DFT results

tetragonal BaMn2P2 (#139) by HSE06 → theoretical least direct gap 1.23 eV
CaTc2O8 (P-3m1) by r2SCAN → energy of formation -1.9 eV per atom
monoclinic Cs11La13N2Se3S20 (#6) by DD-r²SCANH with spin-orbit coupling → theoretical band gap 2.5 eV
orthorhombic ordered HgTe0.25S0.75 (#31) by r²SCAN+rVV10 → energy of formation -0.2 eV per atom
tetragonal ordered Cd0.5Zn0.5Te(112) surface (#115) by r²SCAN+rVV10 → ionization potential 5.5 eV
trigonal Mg8Hg4Ti8O11 (#164) by r2SCAN (remark: the magnetic order is undecided) → largest atomic moment 0.64 μB, magnetisation 0.00 T, size of the spin polarisation at Fermi level 0.00 %, lead of parallel spins over the best other order -1 meV per magnetic atom
tetragonal Fe4SiBi2 (#140) by r2SCAN → energy of formation 0.2 eV per atom
tetragonal NiZnAs(100) surface (#129), ISPIN = 1 by r2SCAN → surface energy 0.9 J/m²
orthorhombic KMgBi (#62) by r2SCAN → volume 32 Å³ per atom
antiperovskite Mg3SbN by HSE06 → complexity factor of the holes in HSE06 2.1, hole mass in HSE06, in the lightest direction 0.34 mₑ, hole mass in HSE06, in the heaviest direction 0.34 mₑ, least vertical distance from the holes' band to the next, near its edge, in HSE06 0.00 eV, assured complexity factor of the holes in HSE06 2.1, assured density-of-states mass of the holes in HSE06 0.56 mₑ
TiNi6Si (P4/mmm) by r2SCAN → net moment 0.0 μB per atom
Mn6In2O9 (P-31m) by r2SCAN → volume 12 Å³ per atom
Nb5WTe4 (Cmmm) by r²SCAN+rVV10 → bulk modulus 67 GPa
triclinic Cr2Hf2VReO16 (#2) by r²SCAN+rVV10 → energy of formation -2.4 eV per atom
BaZn3(NH2)3ClF4 (P1) by r2SCAN → density 3.23 g/cm³, energy above competing phases 88 meV/atom, cohesive energy 3.61 eV/atom
LiInHfZrS6 (C2/c) by r²SCAN+rVV10 → density 4.38 g/cm³, energy above competing phases 32 meV/atom, cohesive energy 5.04 eV/atom
hexagonal Ca3Pt (#194) by r2SCAN → net moment 0.0 μB per atom
hexagonal ordered Ge0.125Si0.875 (#186) by r2SCAN → energy of formation 0.0 eV per atom
orthorhombic Ni4Sn3Sb (#25) by r²SCAN+rVV10 → bulk modulus 133 GPa
orthorhombic RhTaO4 (#35), start: r²SCAN by GW (G0W0@r²SCAN) → theoretical band gap 1.4 eV
orthorhombic LaIr2B2 (#70) by r2SCAN → density 11.80 g/cm³, energy above competing phases -63 meV/atom, cohesive energy 6.96 eV/atom, states at Fermi level 0.41 per eV per atom
KHf20HTe8 (Pm) by r²SCAN+rVV10 → shear modulus 24 GPa, Young's modulus 59 GPa
monoclinic MnTi7O16(201) surface (#10) by r2SCAN → adsorption energy of H2O on a metal or metalloid ion -1.36 eV, adsorption energy of NH3 on a metal or metalloid ion -1.90 eV, adsorption energy of H2O on a metal or metalloid ion less that of NH3 0.53 eV
monoclinic K2ZrSnTe4 (#13) by r²SCAN+rVV10 → volume 34 Å³ per atom